Calculated properties

r²SCAN on r²SCAN+rVV10 geometries run on clean (110) surface of tungsten, F atom (bonded to 2 W of the surface) of the adsorbed product of the step WF6 → WF5* + F*, at a coverage of 0.88/nm² (remark: the product may have lower forms) finished: Bader effective charge of fluorine in the ground state = -0.72 e, Bader charge on core-ionised F, counting the hole's positive charge = -0.06 e, increase in the adsorbate's Bader electron population with the core hole (an overestimate of the charge transfer) = 0.40
r²SCAN on r²SCAN+rVV10 geometries run on amorphous Si₃N₄ surface with 4.3 NH₂ and 4.3 NH groups per nm², F atom (in F3Si; bonded to Si; one of 3 alike) of reacted SiF4 (split into F3Si (on N) and F (on Si)), at a coverage of 0.86/nm² (remark: one small patch, and a learned potential made the glass; the surface is metastable, as it has a lower form; other products may be lower) finished: Bader effective charge of fluorine in the ground state = -0.85 e, Bader charge on core-ionised F, counting the hole's positive charge = -0.02 e, increase in the adsorbate's Bader electron population with the core hole (an overestimate of the charge transfer) = 0.15, spread of initial-state F 1s binding-energy shifts over like sites (maximum minus minimum) = 0.17 eV
r²SCAN on r²SCAN+rVV10 geometries run on gaseous nitrogen trifluoride (NF3), F atom (bonded to N; one of 3 alike), in the isolated-molecule limit finished: Bader effective charge of fluorine in the ground state = -0.30 e, Bader charge on core-ionised F, counting the hole's positive charge = 0.23 e
r²SCAN on r²SCAN+rVV10 geometries run on HfO₂ (amorphous, 6.7 surface OH per nm²), F atom (bonded to Si) of intact adsorbed SiF4, at a coverage of 0.84/nm² (remark: one small patch, and a learned potential made the glass) finished: Bader effective charge of fluorine in the ground state = -0.84 e, Bader charge on core-ionised F, counting the hole's positive charge = 0.00 e, increase in the adsorbate's Bader electron population with the core hole (an overestimate of the charge transfer) = 0.14
r²SCAN on r²SCAN+rVV10 geometries run on a-Al₂O₃ with F coverage of 7.2 nm⁻², surface F atom (bonded to 2 Al; 0.1 Å above the adsorbate-free surface's top heavy atom) beside intact adsorbed WF6, at a coverage of 0.90/nm² (remark: one small patch, and a learned potential made the glass; the surface is metastable, as it has a lower form; a bond of the surface opens) finished: Bader effective charge of fluorine in the ground state = -0.86 e, Bader charge on core-ionised F, counting the hole's positive charge = -0.03 e
r²SCAN on r²SCAN+rVV10 geometries run on bare RuAl(110), F atom (bonded to W, and to Al of the surface; F-W 2.05 Å, F-surface Al 1.89 Å; one of 2 alike) of intact adsorbed WF6, coverage 1.00 per nm² (remark: partly dissociated, with a bond stretched by over 18%; at best metastable, as a reacted form is lower) finished: Bader effective charge of fluorine in the ground state = -0.79 e, Bader charge on core-ionised F, counting the hole's positive charge = -0.08 e, increase in the adsorbate's Bader electron population with the core hole (an overestimate of the charge transfer) = 0.56
r²SCAN on r²SCAN+rVV10 geometries run on adsorbate-free CoSi₂(111) cut to expose an intact Si-Co-Si sandwich layer, F atom (bonded to Si of the surface; one of 3 alike) of reacted ClF3 (split into Cl (on Si) and 3 × F (on Si)), at a coverage of 0.91/nm² (remark: other products may be lower) finished: Bader effective charge of fluorine in the ground state = -0.85 e, Bader charge on core-ionised F, counting the hole's positive charge = -0.07 e, increase in the adsorbate's Bader electron population with the core hole (an overestimate of the charge transfer) = 0.28
r²SCAN on r²SCAN+rVV10 geometries run on α-cristobalite SiO₂(101) surface with 4.9 single silanol groups per nm², F atom (in F5W; bonded to W; accepting an H bond from O; one of 5 alike) of the adsorbed product of the step O-H* + WF6 → O-WF5* + HF, at a coverage of 0.61/nm² (remark: the product may have lower forms) finished: Bader effective charge of fluorine in the ground state = -0.61 e, spread of initial-state F 1s binding-energy shifts over like sites (maximum minus minimum) = 0.48 eV
r²SCAN on r²SCAN+rVV10 geometries run on monoclinic ZrO₂(1̄11) hydroxylated to 4.5 bridged OH groups/nm², F atom (in C5HF6O2; bonded to C; one of 6 alike) of reacted hexafluoroacetylacetone (enol) (split into C5HF6O2 (on Zr) and H (on O)), at a coverage of 0.75/nm² (remark: other products may be lower) finished: Bader effective charge of fluorine in the ground state = -0.68 e, Bader charge on core-ionised F, counting the hole's positive charge = 0.06 e, increase in the adsorbate's Bader electron population with the core hole (an overestimate of the charge transfer) = 0.08, spread of initial-state F 1s binding-energy shifts over like sites (maximum minus minimum) = 0.33 eV
r2SCAN meta-GGA run on wurtzite GaN, P_N–Fᵢ pair, charge +3, atom: F with 3 Ga at 1.93 to 2.21 Å and 1 P at 2.44 Å, part of the defect finished: ground-state partial charge on fluorine from Bader analysis = -0.82 e
r2SCAN meta-GGA run on single F atom inserted into amorphous Mo₂C, in one cell, at the highest saddle of the easiest endless path, with nearby atoms Mo 2.04, Mo 2.06, Mo 2.24, Mo 2.36, Mo 2.49 Å away (remark: a learned potential made the glass) finished: net Bader charge of the fluorine atom = -0.81 e, estimated partial volume per F atom = 10.4 Å³, displacement of the most displaced host atom (Mo) = 0.71 Å
r²SCAN on r²SCAN+rVV10 geometries run on clean NiSi(010) surface (indexed in Pnma with b as the shortest axis), F atom (bonded to W, and to Ni of the surface) of intact adsorbed WF6, at a coverage of 0.89/nm² (remark: the thin slab distorts; the surface is metastable, as it has a lower form; partly dissociated, with a bond stretched by over 18%; at best metastable, as a reacted form is lower) finished: Bader effective charge of fluorine in the ground state = -0.67 e, Bader charge on core-ionised F, counting the hole's positive charge = -0.03 e, increase in the adsorbate's Bader electron population with the core hole (an overestimate of the charge transfer) = 0.68
r²SCAN on r²SCAN+rVV10 geometries run on Ru(0001), with a quarter layer of O in hcp hollows (2×2), F atom (bonded to B, and to Ru of the surface) of intact adsorbed BF3, coverage 0.99 per nm² finished: Bader effective charge of fluorine in the ground state = -0.81 e, Bader charge on core-ionised F, counting the hole's positive charge = -0.06 e, increase in the adsorbate's Bader electron population with the core hole (an overestimate of the charge transfer) = 0.24
r2SCAN meta-GGA run on anatase TiO₂, F_O–Y_Ti pair, charge 0, atom: F with 2 Ti at 2.15 to 2.17 Å, 1 Y at 2.25 Å and 6 O at 2.67 to 2.73 Å, part of the defect finished: ground-state partial charge on fluorine from Bader analysis = -0.80 e
r2SCAN meta-GGA run on ZrN in Fm-3m, interstitial F, most stable site, F next to 4 Zr and 4 N finished: F Bader charge = -0.82 e, V_Bader(F) = 7.1 Å³
r2SCAN meta-GGA run on 2H-MoS₂ in P6₃/mmc, F_S–O_S pair, 2H polytype, at the measured lattice, charge +1, atom: F with 3 Mo at 2.21 to 2.22 Å and 1 O at 2.38 Å, part of the defect finished: ground-state partial charge on fluorine from Bader analysis = -0.70 e
r²SCAN on r²SCAN+rVV10 geometries run on H–Si(100)(2×1) with one Si–H bond per dimer atom, F atom (in F2Si; bonded to Si; one of 2 alike) of reacted SiF2 (inserted into a surface Si-Si bond), at a coverage of 0.85/nm² (remark: other products may be lower) finished: Bader effective charge of fluorine in the ground state = -0.85 e, Bader charge on core-ionised F, counting the hole's positive charge = -0.04 e, increase in the adsorbate's Bader electron population with the core hole (an overestimate of the charge transfer) = 1.10
r²SCAN on r²SCAN+rVV10 geometries run on amorphous InGaZnO4 with 6.9 OH per nm², F atom (in C5HF6O2; bonded to C; one of 6 alike) of reacted hexafluoroacetylacetone (enol) (split into C5HF6O2 (on Ga) and H (on O)), coverage 0.86 per nm² (remark: one small patch, and a learned potential made the glass; the surface is metastable, as it has a lower form; other products may be lower) finished: Bader effective charge of fluorine in the ground state = -0.67 e, Bader charge on core-ionised F, counting the hole's positive charge = 0.07 e, increase in the adsorbate's Bader electron population with the core hole (an overestimate of the charge transfer) = 0.10, spread of initial-state F 1s binding-energy shifts over like sites (maximum minus minimum) = 0.47 eV
r²SCAN on r²SCAN+rVV10 geometries run on half-monolayer (2×1) phase of O in triply coordinated sites on Mo(110), F atom (in C2F3O2; bonded to C; one of 3 alike) of reacted CF3COOH (split into C2F3O2 (on Mo) and H (on Mo)), at a coverage of 0.89/nm² (remark: other products may be lower) finished: Bader effective charge of fluorine in the ground state = -0.66 e, Bader charge on core-ionised F, counting the hole's positive charge = 0.06 e, increase in the adsorbate's Bader electron population with the core hole (an overestimate of the charge transfer) = 0.38
r2SCAN meta-GGA run on CoSi in P213, interstitial F, most stable site, F next to 2 Si and 2 Co finished: F Bader charge = -0.96 e, V_Bader(F) = 7.6 Å³
r²SCAN on r²SCAN+rVV10 geometries run on uncovered, distorted (100) face of TaN in its cubic phase, F atom (bonded to Mo, and to Ta of the surface; one of 4 alike) of intact adsorbed MoF6, at a coverage of 0.65/nm² (remark: the thin slab distorts; the surface is metastable, as it has a lower form; at best metastable, as a reacted form is lower) finished: Bader effective charge of fluorine in the ground state = -0.67 e, Bader charge on core-ionised F, counting the hole's positive charge = -0.02 e, increase in the adsorbate's Bader electron population with the core hole (an overestimate of the charge transfer) = 0.55
r²SCAN on r²SCAN+rVV10 geometries run on fluorinated hexagonal La2O3(0001), with 15.0 F per nm², surface F atom (bonded to 4 La; 2.3 Å below the surface's top heavy atom; one of 4 alike) (remark: one of several forms of this termination; the surface is metastable, as it has a lower form; a little less sure, as it converged slowly) finished: Bader charge on core-ionised F, counting the hole's positive charge = -0.06 e
r2SCAN meta-GGA run on an extra F atom in amorphous Ta4N5, in one cell, at the highest saddle of the easiest endless path, with nearby atoms Ta 2.18, Ta 2.21, N 2.29, N 2.42, N 2.43 Å away (remark: a learned potential made the glass) finished: net Bader charge of the fluorine atom = -0.78 e, estimated partial volume per F atom = 3.3 Å³, displacement of the most displaced host atom (N) = 0.85 Å
r²SCAN on r²SCAN+rVV10 geometries run on bare Ir(111), F atom (bonded to C; one of 2 alike) of intact adsorbed CF2, coverage 0.98 per nm² finished: Bader effective charge of fluorine in the ground state = -0.66 e, Bader charge on core-ionised F, counting the hole's positive charge = 0.01 e, increase in the adsorbate's Bader electron population with the core hole (an overestimate of the charge transfer) = 0.64